[r2SCAN] UNiRuPt (Pmmm): density of states at the Fermi level = 0.85 per eV per atom